DFT results

According to PBEsol on HSE06 geometries, a nitrogen atom occupying an oxygen lattice site complexed with a scandium atom occupying a hafnium lattice site in monoclinic hafnium oxide (P2_1/c, No. 14) (charge +1, spin 1/2, on the O site with 3 Hf at a mean 2.08 Å, about C1 symmetry, nucleus: Sc with 6 O at 2.05 to 2.26 Å and 1 N at 2.13 Å, part of the defect, 2.13 Å from the atom with the most spin) (remark: not checked against measurements) has a quadrupole coupling eQVzz/h of ⁴⁵Sc of 21.7 MHz.